Calculated properties

monoclinic HfO2, copper atom occupying a hafnium lattice site (CuHf), charge -3, atom: Hf with 7 O at 1.95 to 2.32 Å, 3.4 Å from the defect by PBEsol ΔSCF on r2SCAN geometries (remark: such values missed their lab check, which had only other elements; the frozen core may make Hf's shifts 10 to 20% too large) => Hf 4f core-electron binding energy shift (ΔCEBE) relative to the pristine lattice -0.98 eV
monoclinic HfO2(001) on amorphous SiO2, Hf atom (bonded to 2 H at 1.92 to 2.00 Å and 6 O at 2.09 to 2.57 Å; bonded to the added H; 1.3 Å into the monoclinic HfO2 from the interface) at an O vacancy with added 2 H (charge -2; 1.2 Å into the monoclinic HfO2 from the interface) in a stack by r2SCAN ΔSCF on HSE06 geometries (remark: atoms' shifts narrowly missed their lab check; one small model of the interface; the frozen core made Hf's shifts 21% too large in test molecules) => Hf 4f chemical shift relative to the same atom in the absence of the defect -2.50 eV
TiN(001)/a-HfO2/TiN(001) (+5.2 O/nm²), Hf atom (bonded to 7 O at 2.09 to 2.23 Å and 1 N at 2.66 Å; 2.6 Å into the amorphous HfO2 from the electrode's outer plane) in a stack by r2SCAN ΔSCF (remark: atoms' shifts narrowly missed their lab check; one small model of the interface; the stack has a lower, rebuilt form; the shift's zero is unsure by a few tenths of an eV; the frozen core made Hf's shifts 21% too large in test molecules) => core-level shift (CLS) of Hf 4f from its mean binding energy in amorphous HfO2 between 3 and 5.5 Å from the metal -0.08 eV
HfZrO4 (Pc), Ge on Hf's site, polar orthorhombic phase, Hf and Zr in alternate (001) planes, charge 0, atom: Hf with 7 O at 2.01 to 2.30 Å, 3.7 Å from the defect by r2SCAN ΔSCF (remark: such values missed their lab check, which had only other elements; the frozen core may make Hf's shifts 10 to 20% too large) => Hf 4f core-electron binding energy shift (ΔCEBE) relative to the pristine lattice -0.28 eV, Hf 4f initial-state CLS vs. defect-free bulk -0.30 eV, final-state term of the Hf 4f CLS (referenced to the defect-free bulk) 0.02 eV